In$_{2}$GaAs$_{3}$(100) (Imm2), 8.4 Å film / hybrid DFT (HSE06) / electron affinity (EA): 3.63 eV
PbCdS$_{2}$(11$\bar{2}$0) (R$\bar{3}$m), 6.0 Å film / DFT-PBEsol / surface energy γ: 0.58 J m⁻²
CoPt$_{3}$Pd$_{8}$Ni$_{4}$ (R3m) / DFT-PBEsol / V/N: 13.5 Å³/atom
ordered Ta$_{0.5}$Nb$_{0.5}$C (C2/m), Mo substituting for Nb (Mo$_{\mathrm{Nb}}$), 25% Mo / WC / DOS within ~0.4 eV of E$_{F}$: 0.307 states/eV per atom
GaAlAsSb (P3m1), (11-20) surface, 6.3 Å film / DFT-PBEsol / VBM depth below vacuum: 5.08 eV
Ti$_{2}$InC (P6$_{3}$/mmc), Cd substituting for In (Cd$_{\mathrm{In}}$), 1 in 8 / DFT (r2SCAN) / substitution energy: 0.61 eV
corundum-type In$_{2}$O$_{3}$ (R$\bar{3}$c), neutral missing O atom (v$_{\mathrm{O}}$), 30-atom cell / DFT-PBE / average displacement of first-nearest-neighbor atoms away from the defect site: -0.061 angstrom / maximum host-atom displacement: 0.225 angstrom
TiNbN$_{2}$ (I4$_{1}$/amd), neutral missing N atom (v$_{\mathrm{N}}$), 32-atom cell / WC / DOS within ~0.4 eV of E$_{F}$: 0.467 states/eV per atom
D019 Ti$_{3}$Al(0001), 9.2 Å film / hybrid DFT (HSE06) / work function φ: 4.30 eV
YSc$_{3}$InN$_{5}$(010) (Imm2), 6.9 Å film / optB88-vdW (remark: doubtful: it includes the strain energy of another functional's geometry) / surface energy γ: 1.24 J m⁻²
Ti3Nb2CN4 (Cm) / r2SCAN+SOC (remark: doubtful: it includes the strain energy of another functional's geometry) / heat of formation: -1.51 eV per atom
InPb(11$\bar{2}$0) (R$\bar{3}$m), 7.0 Å film / DFT-PBE / surface energy γ: 0.33 J m⁻²
dhcp Al (P63/mmc), (0001) surface, 4.7 Å film / DFT-PBEsol (remark: doubtful) / DOS within ~0.2 eV of E$_{F}$: 0.467 states/eV per atom
Sn2CGe (R3m), neutral Ge vacancy, 28-atom cell, from the pure elements / PBE+D3(BJ) (remark: doubtful: it includes the strain energy of another functional's geometry) / formation enthalpy: -1.08 eV
RuFeCTe (Pmn21), sheet, 1 layer / PBE+D3(BJ) / heat of formation: 0.33 eV per atom
AgIr$_{3}$ (Pm$\bar{3}$m) / DFT-PBEsol (remark: doubtful: it includes the strain energy of another functional's geometry) / heat of formation: 0.51 eV per atom